Calculated properties

Crystal	Case	Method	Remark	Isotropic ¹⁷O HFCC [MHz]	¹⁷O anisotropic hfi parameter (A∥ − a)/2 [MHz]
sapphire (aluminum oxide)	iridium interstitial (Ir_i), charge +2, spin 1/2, about Ci symmetry, nucleus: O with 4 Al at 1.88 to 2.08 Å and 1 Ir at 2.22 Å, 2.22 Å from the atom with the most spin, mean of 2 alike	r2SCAN on HSE06 geometries	in a test radical the isotropic part was over 25% off the all-electron value	-126	-26.4